{"formula": "cubic MgTi₃N₄", "sg": "Pm3̄m", "case": "wavelength: 633, thickness: 10", "xc": "GGA-PBEsol", "polarised reflectance contrast ΔR at 633 nm [points]": 0, "mean absorption cross section per unit volume of a small sphere in water at wavelengths from 400 to 700 nm [μm² per μm³]": 11.6, "mean absorption cross section per unit volume of a small sphere in water at wavelengths from 700 to 1350 nm [μm² per μm³]": 19.1, "imaginary part of the interband dielectric function averaged over 800–2500 nm": 4.5}
{"formula": "rhombohedral cesium lead fluoride", "xc": "r²SCAN+rVV10", "mass density [g/cm^3]": 6.15, "formation energy with respect to competing phases [meV/atom]": 8, "E_coh per atom [eV/atom]": 4.05, "experiment": "CsPbF3 (Pm-3m): density 6 g/cm³"}
{"formula": "orthorhombic Li₂GeAs₂", "sg": "Fdd2", "xc": "r²SCAN", "ε_elec from r2SCAN": 9.39}
{"formula": "L12 TiPd₃", "sg": "Pm3̄m", "xc": "r²SCAN", "magnetic moment [μB per atom]": 0.00}
{"formula": "ScCu2Al", "sg": "Fm-3m", "xc": "GGA-PBEsol", "magnetic moment [μB per atom]": 0.00}
{"formula": "orthorhombic SnSi₂N₂", "sg": "Cmc2₁", "case": "temperature: 300", "xc": "r²SCAN", "κph ∥ c (300 K, BTE, r2SCAN) [W/m-K]": 62.73}
{"formula": "trigonal NiPtS₂Cl₂", "sg": "P3̄m1", "case": "temperature: 300", "xc": "Boltzmann equation in r²SCAN+rVV10", "mean phonon Γ/ω (r2SCAN+vdW, 300 K) [%]": 0.8, "off-diagonal share of the lattice thermal conductivity at 300 K from r2SCAN Boltzmann transport [%]": 0.31}
{"formula": "CaAl2Si2-type BaMg₂As₂", "xc": "r²SCAN", "bulk modulus K [GPa]": 49}
{"formula": "monoclinic VO (vanadium monoxide)", "sg": "C2/m", "xc": "r²SCAN+U", "mass density [g/cm^3]": 5.22, "formation energy with respect to competing phases [meV/atom]": 128, "density of states at the Fermi level [per eV per atom]": 0.13, "experiment": "VO (rock-salt, Fm-3m): density 5.758 g/cm³ (287 K)"}
{"formula": "tetragonal Zn₂Si₅P₄H₄", "sg": "I4̄2d", "xc": "r²SCANh", "magnetic moment [μB per atom]": 0.00}
{"formula": "trigonal LiTi₈C₇O₂", "sg": "P3̄m1", "xc": "r²SCAN", "product of bulk resistivity and electron mean free path [10⁻¹⁶ Ω m²]": 26.5, "ρλ along the best axis [10⁻¹⁶ Ω m²]": 18.3, "resistivity–mean free path product along the least favorable axis [10⁻¹⁶ Ω m²]": 236.9, "signed spin polarisation of the current (majority +, minority −) [%]": 0.00}
{"formula": "Cs2Sc(HPO3)2Cl", "sg": "P-3", "xc": "r²SCAN", "heat of formation [eV/atom]": -2.32}